First-principles data

Formula  Case  Functional  Remark  Result
pristine (0001) facet of α-phase Al2O3  C atom (in C9H24HfN3; bonded to 2 H, N and C; C-N 1.49 Å, C-C 1.52 Å; one of 2 alike) of the adsorbed product of the step Hf(NEtMe)4 → Hf(NEtMe)3* + NEtMe*, coverage 0.73 per nm²  r2SCAN+rVV10  the product may have lower forms  minimum C–H bond length 1.09 Å; maximum C–H bond length 1.10 Å; Δz above the uppermost heavy atom of the adsorbate-free surface 2.9 Å
Si(100)-(2×1), with one OH and one H on each dimer, and every OH on the same side of the row  C atom (in C9H24HfN3; bonded to 3 H and N; one of 3 alike) of the adsorbed product of the step O-H* + Hf(NEtMe)4 → O-Hf(NEtMe)3* + HNEtMe, coverage 0.85 per nm²  r2SCAN+rVV10  the product may have lower forms  minimum C–H bond length 1.09 Å; maximum C–H bond length 1.10 Å; interatomic distance between bonded C and N atoms 1.45 Å; Δz above the uppermost heavy atom of the adsorbate-free surface 4.3 Å
Ru(0001)-(2×2) with 0.25 ML of O in hcp sites  C atom (in C14H17Ru; bonded to 2 H and C, and to 2 Ru of the surface) of the adsorbed product of the step Ru(EtCp)2 → C14H17Ru* + H* (Ru(EtCp)2 dissociates at a C-H bond of an ethyl's CH3), coverage 0.99 per nm²  r2SCAN+rVV10  the product may have lower forms  minimum C–H bond length 1.10 Å; maximum C–H bond length 1.11 Å; d(C–C) 1.54 Å; closest C–Ru contact distance to the surface 2.18 Å; maximum C–Ru bond distance to the substrate 2.53 Å; Δz above the uppermost heavy atom of the adsorbate-free surface 0.9 Å
bare monoclinic HfO2(-111)  C atom (bonded to 3 H and Ga, and to Hf of the surface) of intact adsorbed GaMe3, coverage 0.76 per nm²  r2SCAN+rVV10  -  minimum C–H bond length 1.09 Å; maximum C–H bond length 1.10 Å; interatomic distance between bonded C and Ga atoms 2.08 Å; r(C_ads–Hf_surf) 2.63 Å; Δz above the uppermost heavy atom of the adsorbate-free surface 1.7 Å
α-cristobalite SiO2(101) with 4.9 Q³ silanols/nm²  C atom (in C12H30HfN3; bonded to 2 H, N and C; one of 6 alike) of the adsorbed product of the step O-H* + Hf(NEt2)4 → O-Hf(NEt2)3* + HNEt2, coverage 0.61 per nm²  r2SCAN+rVV10  the product may have lower forms  minimum C–H bond length 1.09 Å; maximum C–H bond length 1.10 Å; interatomic distance between bonded C and N atoms 1.47 Å; d(C–C) 1.52 Å; Δz above the uppermost heavy atom of the adsorbate-free surface 1.2 Å
pristine molybdenum (110) substrate  C atom (in C2H6Al; bonded to 3 H and Al, and to Mo of the surface) of reacted AlMe2Cl (split into C2H6Al (on Mo) and Cl (on Mo)), coverage 0.89 per nm²  r2SCAN+rVV10  other products may be lower  minimum C–H bond length 1.09 Å; maximum C–H bond length 1.11 Å; interatomic distance between bonded C and Al atoms 2.06 Å; r(C_ads–Mo_surf) 2.51 Å; Δz above the uppermost heavy atom of the adsorbate-free surface 2.6 Å
bare TiN(100)  C atom (in C2H6N; bonded to 3 H and N; one of 2 alike) of the adsorbed product of the step SiMe3(NMe2) → SiMe3* + NMe2*, coverage 0.86 per nm²  r2SCAN+rVV10  the product may have lower forms  minimum C–H bond length 1.10 Å; maximum C–H bond length 1.11 Å; interatomic distance between bonded C and N atoms 1.44 Å; Δz above the uppermost heavy atom of the adsorbate-free surface 2.9 Å
pristine tungsten (110) substrate  C atom (in CH3; bonded to 3 H, and to 3 W of the surface) of reacted AlMe2(OiPr) (split into C4H10AlO (on W) and CH3 (on W)), coverage 0.88 per nm²  r2SCAN+rVV10  other products may be lower  minimum C–H bond length 1.11 Å; maximum C–H bond length 1.12 Å; closest C–W contact distance to the surface 2.25 Å; maximum C–W bond distance to the substrate 2.46 Å; Δz above the uppermost heavy atom of the adsorbate-free surface 1.8 Å